At the HISS level, Mg_{Hf} in baddeleyite-type hafnium(IV) oxide (M_tot = 1 μ_B at q = -1, M_tot = 0 μ_B at q = -2) (remark: one charge is never the lowest (negative U); such values missed their lab check) shows a vertical emission energy if radiative (electron capture at charge -1) of 3.38 eV and a vertical photoionization energy (electron release from charge -2) of 6.40 eV. At the HISS level, Os_{Zr} in monoclinic zirconium(IV) oxide (M_tot = 2 μ_B at q = +2, M_tot = 3 μ_B at q = +1) (remark: a lower electronic state was found; such values missed their lab check) shows a vertical emission energy if radiative (electron capture at charge +2) of 2.58 eV and a vertical photoionization energy (electron release from charge +1) of 5.88 eV. According to HISS, C_{i} in β-gallium sesquioxide in C2/m (M_tot = 0 μ_B at q = +4, M_tot = 1 μ_B at q = +3) (remark: one charge is never the lowest (negative U); the host also self-traps holes; such values missed their lab check) has a vertical emission energy if radiative (hole capture at charge +3) of 0.94 eV. According to HSE06, Ga_{Si} in beta-trisilicon tetranitride (M_tot = 1 μ_B at q = 0, M_tot = 0 μ_B at q = -1) (remark: such energies were too low in their lab check) has a vertical emission energy if radiative (electron capture at charge 0) of 4.26 eV and a vertical photoionization energy (hole release from charge 0) of 1.51 eV. According to DD-r2SCAN, Co on Si's site in 4H-SiC in P63mc (on the hexagonal site of Si, net spin 3 μB at charge 0 and 4 μB at charge -1, in a metastable form at charge 0) (remark: the spin is unsure; such values missed their lab check) has a vertical emission energy if radiative (electron capture at charge 0) of 2.21 eV, a vertical photoionization energy (electron release from charge -1) of 2.79 eV, a vertical emission energy if radiative (hole capture at charge -1) of 0.71 eV and a vertical photoionization energy (hole release from charge 0) of 1.29 eV. According to DD-r2SCAN, the H_{i}-V_{Ga} complex in gallium mononitride (M_tot = 1 μ_B at q = -1, M_tot = 0 μ_B at q = -2) (remark: such values missed their lab check) has a vertical emission energy if radiative (electron capture at charge -1) of 0.97 eV, a vertical photoionization energy (electron release from charge -2) of 2.26 eV, a vertical emission energy if radiative (hole capture at charge -2) of 1.43 eV and a vertical photoionization energy (hole release from charge -1) of 2.72 eV. At the HISS level, As_{O} in alpha-quartz silicon(IV) oxide in P3221 (M_tot = 0 μ_B at q = +1, M_tot = 1 μ_B at q = 0) (remark: the spin is unsure; a lower state was found; such values missed their lab check) shows a vertical emission energy if radiative (electron capture at charge +1) of 4.67 eV, a vertical photoionization energy (electron release from charge 0) of 6.83 eV, a vertical emission energy if radiative (hole capture at charge 0) of 2.15 eV and a vertical photoionization energy (hole release from charge +1) of 4.30 eV. According to HSE06, Ta_{Si} in elemental silicon (M_tot = 0 μ_B at q = +1, M_tot = 1 μ_B at q = 0) (remark: such energies were too low in their lab check) has a vertical emission energy if radiative (electron capture at charge +1) of 0.28 eV, a vertical photoionization energy (electron release from charge 0) of 0.92 eV, a vertical emission energy if radiative (hole capture at charge 0) of 0.22 eV and a vertical photoionization energy (hole release from charge +1) of 0.86 eV. At the r2SCAN level, Ru_{Al} in aluminium nitride (M_tot = 1 μ_B at q = 0, M_tot = 2 μ_B at q = -1) (remark: the spin is unsure; such energies were too low in their lab check) shows a vertical emission energy if radiative (electron capture at charge 0) of 1.20 eV, a vertical photoionization energy (electron release from charge -1) of 2.52 eV, a vertical emission energy if radiative (hole capture at charge -1) of 2.38 eV and a vertical photoionization energy (hole release from charge 0) of 3.71 eV.